{"formula": "K3VO4", "sg": "I-42m", "xc": "PBEsol", "εs": 6.2}
{"formula": "AlGa₂BP₄", "sg": "Amm2, #38", "case": "under uniaxial strain of -1.5% in the [010] direction", "xc": "r2SCAN+D4", "remark": "doubtful", "εs": 10.8}